Simulation summary

At the r²SCAN level, the Pt(Mg) defect in ilmenite-type magnesium metasilicate (sublattice concentration 1/8) shows a M_tot per cell of 2 μ_B and a largest atomic spin magnetic moment of 1.274 μ_B.

At the r²SCAN level, the In(Pt) defect (next to 3 S and 3 Se) in a sheet of Pt₃S₄Se₄V (sublattice concentration 1/9) shows a M_tot per cell of 2 μ_B and a largest atomic spin magnetic moment of 1.093 μ_B.

At the LDA level, Mg substituting for Li in LiO [P42/mnm] (1 in 16) shows a M_tot per cell of 1 μ_B and a largest atomic spin magnetic moment of 0.331 μ_B.

At the WC level, the Zn(V) defect in tetragonal lanthanum orthovanadate (sublattice concentration 1/6) shows a M_tot per cell of 3 μ_B and a largest atomic spin magnetic moment of 0.606 μ_B.

At the PBEsol+SOC level, the Pu(U) defect in BaK₄O₁₂U₃ [Im3̄m] (sublattice concentration 1/6) (remark: doubtful: the moment doesn't fit the electron count, so bands are partly filled on this k-mesh) shows a M_tot per cell of 1.547 μ_B, a largest atomic spin magnetic moment of 1.830 μ_B and a maximum on-site orbital magnetic moment (absolute value) of 0.066 μ_B.

According to BEEF-vdW, Mg substituting for Ag in Na2AgSbCl6 [R3] (1 in 4) has a M_tot per cell of 0.998 μ_B and a largest atomic spin magnetic moment of 0.121 μ_B.

At the r²SCAN level, Ta substituting for Sn in Ag2ZnSnS4 [I-42m] (1 in 4) (remark: doubtful: the moment doesn't fit the electron count, so bands are partly filled on this k-mesh) shows a M_tot per cell of 0.779 μ_B and a largest atomic spin magnetic moment of 0.497 μ_B.

At the r²SCAN level, the Co(Cu) defect (site 2 of 3) in Ag₃Cu₃P₂S₈ [P1] (sublattice concentration 1/6) shows a M_tot per cell of 2 μ_B and a largest atomic spin magnetic moment of 1.809 μ_B.